Computed values

PBEsol gives Al3As2GaP2 (Amm2, No. 38) ((010) biaxial strain, ε = -1.6%) an E_strained − E_unstrained of 5.629 meV/atom and a ⟨σ∥⟩ (tension positive) of -2.640 GPa.

HSE06 predicts that BaSrZn2 (R3m, No. 160) has an average volume per atom of 38.3 A^3/atom.

PBEsol gives As4IrRh3Ti4 (P-43m, No. 215) an elastic stiffness coefficient c44 of 77.82 GPa, a Voigt-Reuss-Hill Poisson ratio ν_VRH of 0.343, a longitudinal wave velocity of the polycrystalline aggregate of 5.591 km s⁻¹, a speed of sound (shear waves, polycrystal) of 2.732 km s⁻¹ and a θD from elastic constants of 358.4 K.

r2SCAN gives PdNi5Te6Se2 (R3m) (at 1.5 GPa) an average volume per atom of 20.8 A^3/atom.

PET-OMAD-S (machine-learned potential) gives As2GaIn5Sb4 (Pm, No. 6) (+1% [010] uniaxial strain) (remark: doubtful: this method may have relaxed the cell to another structure than the given one) an E_strained − E_unstrained of 1.442 meV/atom and a σ_uniaxial (tensile > 0) of 0.345 GPa.

PET-OMat-S (machine-learned potential) gives IrNi2Si4V2 (P3m1, No. 156) an E_form of -0.24 eV/atom.

vdW-DF-C09 predicts that Ir2Si2Y (P4/nmm, No. 129) (+1.2% [001] uniaxial strain) has a density of states N(E) averaged over approximately EF ± 0.2 eV of 0.521 states/eV per atom.

BEEF-vdW gives Cr2Ir (Fd-3m, No. 227) an average volume per atom of 12.5 A^3/atom.

PBEsol+SOC predicts that ZrNbCoSi2 (I-4m2) has a density of states N(E) averaged over approximately EF ± 0.2 eV of 0.739 states/eV per atom, a largest local magnetic moment (spin contribution) of 1.070 μB and a largest orbital moment magnitude on any atom of 0.037 μB.

r2SCAN+D3(BJ) gives Cu3Ti2 (P4/nmm, No. 129) a density of states N(E) averaged over approximately EF ± 0.2 eV of 0.334 states/eV per atom, a near-EF spin polarization of -2.25 % and a largest local magnetic moment (spin contribution) of 0.350 μB.

PBEsol predicts that Co8Fe3Ir3 (Cmmm, No. 65) has a lattice constant a of 3.602 Å, a lattice constant b of 24.82 Å, a c-axis length of 3.570 Å, a mass per unit volume of 12.65 g/cm3, a mean nearest-neighbour distance of 2.466 Å and a shortest Ir–neighbor distance in the first coordination shell of 2.529 Å.

vdW-DF-cx predicts that Al4LaOs (Pmma, No. 51) ((010) biaxial strain, ε = +2.4%) has a theoretical bandgap energy of 0.00 eV.

OFR2 predicts that O3Sc4 (I4/mmm, No. 139) has a theoretical bandgap energy of 0.00 eV.

r2SCAN gives CrOsCo4Al2 (R-3m) (remark: doubtful: it includes the strain energy of another functional's geometry) an E_form of -0.23 eV/atom.

PBEsol predicts that C3InN6Sc (Cm, No. 8) has a median optical transition energy of 5.558 eV.

r2SCAN gives Co3Pd2 (P4/mmm) a mass per unit volume of 10.21 g/cm3, a mean nearest-neighbour distance of 2.577 Å, a lattice constant a of 2.629 Å, a c-axis length of 18.33 Å and a mean bond length between the Pd site and its 12 nearest neighbours of 2.644 Å.